First-principles data

| Formula | Space group | Method | Theoretical excess of the least direct gap over the band gap by G0W0 with spin-orbit coupling [eV] |
|---|---|---|---|
| monoclinic zinc tungsten oxide | - | G₀W₀@r2SCAN (with r2SCAN's spin-orbit coupling added) | 0.00 |
| BiInO4 | P2/c | G₀W₀@r2SCAN (with r2SCAN's spin-orbit coupling added) | 0.00 |
| pyroxene-type BiGaO3 | - | G₀W₀@r2SCAN (with r2SCAN's spin-orbit coupling added) | 0.08 |
| SrBi2O6 | P-31m | G₀W₀@r2SCAN (with r2SCAN's spin-orbit coupling added) | 0.19 |
| tetragonal NaInTe2 | I4/mcm | G₀W₀@r2SCAN (with r2SCAN's spin-orbit coupling added) | 0.27 |
| NaInS2 | R-3m | G₀W₀@r2SCAN (with r2SCAN's spin-orbit coupling added) | 0.25 |
| zinc-blende ZnTe | - | G₀W₀@r2SCAN (with r2SCAN's spin-orbit coupling added) | 0.00 |
| tetragonal GeTe2 (germanium ditelluride) | I-42d | G₀W₀@r2SCAN (with r2SCAN's spin-orbit coupling added) | 0.65 |
| orthorhombic MgHg2Se3 | Imm2 | G₀W₀@r2SCAN (with r2SCAN's spin-orbit coupling added) | 0.00 |
| AgZn2GaSe4 | I-42m | G₀W₀@r2SCAN (with r2SCAN's spin-orbit coupling added) | 0.00 |
| CaTi2SnO6 | Amm2 | G₀W₀@r2SCAN (with r2SCAN's spin-orbit coupling added) | 0.00 |
| ilmenite-type zinc metagermanate | R-3 | G₀W₀@r2SCAN (with r2SCAN's spin-orbit coupling added) | 0.22 |
| scheelite SrWO4 | I41/a | G₀W₀@r2SCAN (with r2SCAN's spin-orbit coupling added) | 0.00 |
| orthorhombic TiSnO4 | Cmmm | G₀W₀@r2SCAN (with r2SCAN's spin-orbit coupling added) | 0.00 |
| cubic La3ScO6 | Ia-3 | G₀W₀@r2SCAN (with r2SCAN's spin-orbit coupling added) | 0.18 |
| orthorhombic InSbS3 | Pnma | G₀W₀@r2SCAN (with r2SCAN's spin-orbit coupling added) | 0.18 |